formula & space group & case & method & remark & result \\
\hline
ErVO4 & I41/a & - & r²SCAN & - & highest spin magnetic moment among all atomic sites 2.961 μB \\
Mg3 S1 Te3 Zn1 & R3m, No. 160 & - & B3LYP & - & calculated minimum direct band gap 2.797 eV \\
Mn6 N1 & P3̄1m, No. 162 & +1.6% biaxial strain in the (0001) plane & HSE & - & calculated Eg 0.0 eV \\
Mg2 Pb3 S5 & R3̄m, No. 166 & - & GGA-PBEsol & - & formation energy per atom -0.9 eV per atom \\
Co2 Sc1 Zr1 & Fm3̄m, No. 225 & - & PET-OMat-S (machine-learned potential) & - & average volume per atom 16 Å3/atom \\
IrNiCuAl & F-43m & - & N12 & - & stiffness matrix element C44 119.8 GPa; ν (Hill average) 0.370 \\
Al2 As1 Ga1 Sb2 & P3m1, No. 156 & - & HSE & doubtful: it includes the strain energy of another functional's geometry & formation energy per atom -0.3 eV per atom \\
As1 Ba1 Sb1 Sr1 Zn1 & Pm, No. 6 & - & r²SCAN & - & hole effective mass mh* harmonically averaged over directions 0.207 mₑ; largest normal-mode wavenumber at the simulation cell's Brillouin-zone center 257.8 cm-1; mixing enthalpy with respect to P21/m Ba₂ZnAsSb and P21/m Sr₂ZnAsSb 4.300 meV atom⁻¹ \\
Al1 Ga2 Na3 O6 & C2/m, No. 12 & - & HSE & - & average volume per atom 10 Å3/atom \\
La2 Se4 Sr1 & Fd3̄m, No. 227 & - & GGA-PBEsol & - & static dielectric constant κ 13 \\
ilmenite-type zinc metatitanate & R3̄, No. 148 & +1.5% uniaxial strain along [0001] & rigid-ion Morse (force field) & - & average volume per atom 10 Å3/atom \\
Nb1 O12 Ta5 Zr2 & P1, No. 1 & - & GGA-PBEsol & doubtful & effective mass of electrons 2.14 mₑ \\
Al1 Ba2 O5 Y1 & Imma, No. 74 & - & MACE-MPA-0 (machine-learned potential) & - & average volume per atom 17 Å3/atom \\
Pd1 Pt1 Ru1 Ta1 & Pmmm, No. 47 & - & SCAN & doubtful: it includes the strain energy of another functional's geometry & formation energy per atom -0.6 eV per atom \\
Cu1 Mo1 Pt1 Ta1 & Pmmm, No. 47 & - & GGA-PBEsol & - & formation energy per atom -0.2 eV per atom \\
Hg2 Se3 Te1 Zn2 & R3m, No. 160 & - & HSE & - & calculated Eg 0.6 eV \\